DFT results

Calculations on TiAgSn [F4̄3m] with LDA (remark: not the ground state; doubtful: it includes the strain energy of another functional's geometry) yield a heat of formation of 0.1 eV/atom.

With r²SCAN+rVV10, we obtain for CaReF₆ [R3̄] (remark: doubtful: it includes the strain energy of another functional's geometry) a heat of formation of -3.0 eV/atom.

Calculations on ZrTiZn2Cu2In2 [P-4m2] with r2SCAN yield a heat of formation of -0.1 eV/atom.

With r2SCAN, we obtain for B₂PSb [R3m] a heat of formation of 0.1 eV/atom.

With HSE06, we obtain for CaLaN4 [C2] (remark: doubtful: it includes the strain energy of another functional's geometry) a heat of formation of -0.6 eV/atom.

With PBEsol, we obtain for SrH₂GeO₂BrCl [Cm] a heat of formation of -1.6 eV/atom.

With optPBE-vdW, we obtain for Cd₂Zn₂Se₃Te [Cm] (remark: doubtful: it includes the strain energy of another functional's geometry) a heat of formation of -0.6 eV/atom.

Calculations on LaFeGa₅ [P4/mmm] with PET-OMat-S (machine-learned potential) (remark: not the ground state) yield a heat of formation of -0.4 eV/atom.

Calculations on In₄SiGe₃P₄ [Cm] with HSE06 yield a heat of formation of -0.2 eV/atom.

Calculations on TiTaRuAl [Pmmm] with LDA (remark: doubtful: it relaxed to a cell whose proportions differ from the given one's by over 8%) yield a heat of formation of -0.4 eV/atom.

With SevenNet-0 (machine-learned potential), we obtain for SiO2 [C2/m] a heat of formation of -2.6 eV/atom. Experiment gives SiO2 (amorphous, vitreous) a formation enthalpy of -903.49 kJ/mol (298 K).

Calculations on WV [Pm3̄m] with RPA@PBEsol (remark: doubtful: it includes the strain energy of another functional's geometry) yield a heat of formation of 0.0 eV/atom.

With PBEsol, we obtain for CuTi2As3 [P-4m2] a heat of formation of -0.6 eV/atom.

Calculations on Ru₃NiAl₄ [Pmmm] with OFR2 yield a heat of formation of -0.7 eV/atom.

With PET-OMat-S (machine-learned potential), we obtain for AlMo₇ [P4/mmm] a heat of formation of 0.0 eV/atom.

Calculations on Ti₃Nb₂AlRu₆ [C2/m] with BLYP (remark: doubtful: it includes the strain energy of another functional's geometry) yield a heat of formation of -0.6 eV/atom.

Calculations on TaNbN [P3̄m1] with rVV10 yield a heat of formation of -0.8 eV/atom.

Calculations on Al₆AsN₅ [P31m] with PBEsol yield a heat of formation of -1.2 eV/atom.

With SOGGA, we obtain for HfPdSi [Pnma] a heat of formation of -1.1 eV/atom.

Calculations on NiCuAl₂ [P6̄m2] with LDA yield a heat of formation of -0.3 eV/atom.

With LAK, we obtain for YTa₂Ru₃ [P4/mmm] a heat of formation of -0.5 eV/atom.

With HSE06, we obtain for KSO₄ [P1̄] (remark: doubtful: it relaxed to a cell whose proportions differ from the given one's by over 8%) a heat of formation of -1.5 eV/atom. Measurements on KSO4 (P-1) find a formation enthalpy of -458.3 kcal/mol for K2S2O8 (298 K).

With PBEsol, we obtain for B₄NPAs₂ [Pm] a heat of formation of -0.1 eV/atom.

Calculations on ordered RuAl₁.₇₅In₁.₂₅ [Cm] with PBEsol yield a heat of formation of -0.3 eV/atom.